First-principles data

Q: What does PBE0-D3(BJ) give for the gas-phase reaction SiF4(NH2Me) → SiF4 + MeNH2?
A: The Si-N bond distance to the departing ligand in the reactant complex is 2.049 Å, the sum of Wiberg-Mayer bond orders to the leaving ligand is 0.39, the relaxed force constant of the dissociating bond is 80 N/m, the atoms-in-molecules (AIM) charge on the leaving ligand in the reactant is 0.09 e and the non-ZPE-corrected dissociation energy to fragments in their unrelaxed geometries is 161 kJ mol⁻¹.

Q: What does r²SCAN give for Cl-doped Σ3 (111)[1-10] symmetric tilt grain boundary in bcc Mo (preferred segregation site, areal solute density 1/0.69 nm⁻²)?
A: The nearest Mo neighbor distance of the Cl solute is 2.35 Å, the atoms-in-molecules (AIM) charge of the Cl solute atom is -0.93 e and the Voronoi atomic volume of segregated Cl is 14.7 Å³.

Task: estimate the HSE06 on r2SCAN geometries result for an In atom (neighbours O at 2.09, 2.10, 2.19 and 2.19 Å; H at 1.79 Å; nearest metal In at 3.25 Å; 1.79 Å from the defect) at an O vacancy holding one H (charge -1; as H on metal; the missing O was bonded to 3 In; nearest metals In at 1.7 Å, In at 1.9 Å, In at 2.4 Å, Ga at 3.4 Å and In at 3.4 Å) in amorphous InGaO_x (In/Ga = 1/1) (remark: such values missed their lab check, which had only other elements; a learned potential made the glass; metals trap two of the electrons, and in HSE06 such forms are almost never as stable as charge +1).
Answer: nuclear quadrupole interaction constant C_Q(¹¹⁵In) -281 MHz and quadrupolar asymmetry parameter ηQ 0.46

Task: estimate the DFT-LDA result for anatase TiO2 with 1 Ba for Ti and 2 interstitial H in 16 formula units (lowest arrangement found, stress-free, space group C2, the ideal anatase cell's axes a ≤ b, single domain at 0 K and fixed strain) (remark: the same calculation in r2SCAN+rVV10 missed its lab check).
Answer: smallest principal static dielectric constant εs,min 26.6, second-largest eigenvalue of the total (electronic + ionic) dielectric tensor 37.6 and highest principal value of the static permittivity tensor 38.8

Q: What does harmonic transition-state theory on rev-vdW-DF2 give for CH3CH2CH3_ad → CH3CH2CH2_ad + H_ad on the (010) facet of ScSi terminated by both Sc and Si (axis lengths c < a < b) (remark: this method missed its lab check on barriers; the program warned about an electronic state)?
A: The lg(k_fwd/s⁻¹) at 200 °C is 2.0, the lg(k_fwd/s⁻¹) at 300 °C is 3.9, the lg(k_fwd/s⁻¹) at 400 °C is 5.2, the log10 kb (s⁻¹ per site, unit coverages) at 300 °C is 2.7 and the log10 of the reactive uptake coefficient per gas-surface collision at T = 300 °C is -8.2.

Q: What does rev-vdW-DF2 give for the (111) face of Cu-Al compound CuAl2 (I4/mcm, #140) (outer planes as cut: Al2/Al/Cu2/Al at depths of 0.0/0.6/0.8/1.0 Å, axes: 6.0 × 6.0 × 4.9 Å) (remark: not checked against measurements)?
A: The surface formation energy (at mid-range chemical potentials) is 1.3 J/m2, the surface formation energy (Al-poor limit) is 1.3 J/m2 and the surface formation energy (Al-rich limit) is 1.3 J/m2.

Q: What does r2SCAN+rVV10 give for a top Hf atom (originally bonded to 6 F) carrying 4 acac (the surface has 4 F fewer) on HfF4(100) slab (surface unit cell of 1.52 nm²) (remark: a state may be metastable; crowded by its periodic images)?
A: The Bader net atomic charge (NAC) of Hf is 2.83 e, the total Bader charge of the ligands is -2.42 e, the outward relaxation of the Hf atom is 1.68 Å, the shortest bond length between the Hf atom and the surface is 2.15 Å and the remaining back-bond count of the Hf atom to the surface is 2.

Q: What does LAK with a full core hole on r2SCAN geometries give for an O atom (neighbours Zn at 2.00 Å (which has 5 O), Ga at 2.00 Å (5 O), Zn at 2.01 Å (4 O), Zn at 2.04 Å (5 O)) in amorphous multicomponent oxide with In, Ga and Zn cations in a mole ratio of 1:3:2 (no defects, quench no. 4, restructured to lower energy, spectral broadening 1 eV, energy calibration based on the experimental peak position of ZnO) (remark: such values missed their lab check; a learned potential made the glass)?
A: The photon energy at which the O K-edge absorption cross section first reaches 0.25 Mb is 532.13 eV, the center of gravity of the O K-edge absorption from 528 to 548 eV is 538.80 eV, the X-ray absorption peak energy Ep (O K edge, 1st of 3 peaks) is 534.6 eV, the energy of the 2nd of 3 peaks in the O K-edge XANES is 537.5 eV and the energy position of peak 3 of 3 in the O K-edge absorption spectrum is 540.2 eV.

Task: estimate the r2SCAN+rVV10//rev-vdW-DF2 result for adsorbed O2 on Ru(10-15) with preadsorbed C2H5 at 5.9 per nm² (1.35 nm² surface supercell) (remark: the same calculation in rev-vdW-DF2 missed its lab check on clean surfaces; it may split as it lands; the layer has a lower arrangement that the search missed; the search may have missed a lower arrangement of the layer).
Answer: energy of adsorption (negative = exothermic) -2.09 eV

Task: estimate the HSE06 ΔSCF on r2SCAN+rVV10 geometries result for a surface Hf atom (bonded to 6 O, and to N of the adsorbate; 3.2 Å below the adsorbate-free surface's top heavy atom) beside intact adsorbed imidazole on a-HfO2 (6.7 OH/nm²) (0.84 nm⁻² coverage) (remark: its lab check passed, but had no case like this; one small patch, and a learned potential made the glass; less sure for a transition metal in a compound).
Answer: Hf 4f7/2 relative binding energy (substrate line set to zero) 0.26 eV

Q: What does transition-state theory on rev-vdW-DF2//r2SCAN+rVV10 give for the reaction O-H* + Ru(EtCp)2 → O-Ru(EtCp)* + EtCpH (Ru(EtCp)2 = bis(ethylcyclopentadienyl)ruthenium) at a full inhibitor layer of ethanol (bound by EtOH + OH* → C2H5O* + H2O; 4.1 per nm²), less one molecule per cell, on a-TiO2 (4.1 OH/nm²) (at a gas pressure of 10 Pa, in a 1.46 nm² simulation cell) (remark: not checked against measurements; one patch of a glass that a learned potential made; the separated products may be too high; with estimated vibrations)?
A: The Ea for desorption of the gaseous product (Arrhenius, 250 °C) is 1.36 eV and the log10 k in s⁻¹ for the product desorption step at 250 °C is 5.1.

Task: estimate the GGA-PBEsol result for the band of the symmetric Ge-H stretch of GeH3 bonded to Ge (2 modes per cell) at the reacting site after the step Ge2H6(g) → GeH3* + GeH3* (at neighbouring atoms of two dimers in one row (bare Ge and bare Ge)) on otherwise H-covered Si(001)-2×1 (2.4 nm² cell) (remark: the product may have lower forms).
Answer: mean length of the bonds involved in the stretch 1.537 Å

Q: What does optB88-vdW//rev-vdW-DF2 give for a layer of adsorbed SiH on silicon-terminated NiSi2 (111) (1.15 nm² surface supercell) (remark: not checked against measurements; the surface itself rearranges; at best metastable in rev-vdW-DF2)?
A: The adsorbate formation energy averaged over the layer, 12.2 nm⁻², with chemical potentials set by SiH4(g) and H2(g) is 0.13 eV.

Q: What does RPBE//rev-vdW-DF2 give for Al(C2H5)F(a) → AlF(a) + C2H5(a), IrAl(110), Al/Ir termination (remark: this method puts whole depositions too far uphill)?
A: The ΔE_rxn (species adsorbed separately) is 0.04 eV.

Q: What does GGA-PBEsol give for copper replacing iridium at the pure edge (1/2)⟨110⟩ dislocation in Ir (Fm-3m, #225) (dislocation with b = 1/2⟨110⟩ lying along ⟨112⟩ in the (111) slip plane, defect–image distance 9.4 Å along the line) (remark: the same calculation in r2SCAN missed its lab check in other metals)?
A: The binding energy to the dislocation (positive = attractive) is 0.59 eV.

Task: estimate the LAK with a full core hole on r2SCAN geometries result for an O atom (neighbours Ga at 1.85 Å (which has 4 O), Zn at 1.95 Å (4 O), In at 2.09 Å (4 O); 3.35 Å from the defect) at an O vacancy (charge 0; the missing O was bonded to 1 In, 2 Ga and 1 Zn; nearest metals Ga at 1.6 Å, In at 1.6 Å, Zn at 1.9 Å, Ga at 3.2 Å and Ga at 3.2 Å) in amorphous multicomponent oxide with In, Ga and Zn cations in a mole ratio of 1:2:1 (smeared by 1 eV, energy axis anchored to the peak position measured for ZnO) (remark: not checked against measurements; a learned potential made the glass; includes a lasting rearrangement of the glass).
Answer: oxygen K-shell absorption cross-section σ at the spectrum's only peak 1.14 Mb

Q: What does r2SCAN-D4//ωB97X-D3(BJ) give for the polar dissociation of an isolated CCl2Br molecule to CClBr⁺ and Cl⁻ by electron impact (remark: not checked against measurements)?
A: The thermodynamic threshold (T = 0 K) is 8.25 eV.

Q: What does r2SCAN-D4//ωB97X-D3(BJ) give for gaseous Se(NH2)(OiPr) (name: amido(isopropoxo)selenium) (remark: not checked against measurements; the ion is at best metastable)?
A: The adiabatic IE is 7.74 eV.

Q: What does LAK on r2SCAN geometries give for an In atom (neighbours O at 2.05, 2.08, 2.14, 2.19 and 2.29 Å; nearest metal Zn at 2.97 Å; 2.9 Å from the defect) at interstitial H (charge 0; as H on metal; nearest metals Zn at 1.8 Å, Zn at 1.8 Å, In at 2.9 Å, In at 3.0 Å and Zn at 3.2 Å) in amorphous InZnO_x (In/Zn = 1/1) (remark: a learned potential made the glass; the structure isn't a minimum in HSE06; the isotropic part lacks core polarization; this form is never the stable one in HSE06)?
A: The isotropic hyperfine constant A_iso of ¹¹⁵In is -56.0 MHz, the weakest principal hyperfine coupling to the indium-115 nucleus is -53.7 MHz, the middle eigenvalue of the In-115 hyperfine matrix (ordered by magnitude) is -54.9 MHz and the principal ¹¹⁵In hyperfine coupling constant of greatest magnitude is -59.3 MHz.

Q: What does r2SCAN with semicore states give for an O atom (bonded to 1 In, 1 Ga and 1 Zn at 1.81 to 2.07 Å) in amorphous InGaZnO4 of low density (5.53 g/cm³) (defect-free, quenched sample 2) (remark: such values missed their lab check; a learned potential made the glass)?
A: The NQCC C_Q for ¹⁷O is 4.89 MHz.

Task: estimate the r²SCAN result for Cu self-diffusion along the Σ9 (111)/(-1-15)[1-10] asymmetric tilt grain boundary in fcc Cu (remark: this method missed its lab check).
Answer: Em^vac along [1-10] for Cu 0.29 eV, Em^vac along [11-2] for Cu 0.71 eV and Em of the Cu self-interstitial along [1-10] 0.21 eV

Task: estimate the binary-encounter-Bethe (BEB) theory on Hartree-Fock orbitals with an ωB97M-V threshold result for gaseous Zn(CH2Ph)Cl (name: (benzyl)chlorozinc) (remark: not checked against measurements).
Answer: electron-impact ionization rate constant (Maxwellian EEDF, Te = 2 eV) 7e-16 m³/s, electron-impact ionization rate constant (Maxwellian EEDF, Te = 3 eV) 4.9e-15 m³/s, electron-impact ionization rate constant (Maxwellian EEDF, Te = 5 eV) 2.9e-14 m³/s and electron-impact ionization rate constant (Maxwellian EEDF, Te = 10 eV) 1.4e-13 m³/s

Task: estimate the harmonic transition-state theory on optB88-vdW//rev-vdW-DF2 result for the reaction MoH* → Mo* + H* on Mo/N-terminated β-Mo2N(001) (remark: the same calculation in rev-vdW-DF2 missed its lab check on barriers).
Answer: lg(k_fwd/s⁻¹) at 200 °C 9.8, lg(k_fwd/s⁻¹) at 300 °C 10.4, lg(k_fwd/s⁻¹) at 400 °C 10.9 and log10 kb (s⁻¹ per site, unit coverages) at 300 °C 11.6

Q: What does ωB97M-V//ωB97X-D3(BJ) give for the reaction AlH2(NiPr2)(g) → AlH(NiPr2)(g) + H(g) (remark: not checked against measurements)?
A: The BDE(0 K) is 3.73 eV.